DFT results

SevenNet-0 (machine-learned potential) gives a neutral As vacancy (next to 2 Al and 2 In) in InGa2AlAs4 (Pmm2) (32-atom cell, from the pure elements) an energy of formation of 2.20 eV.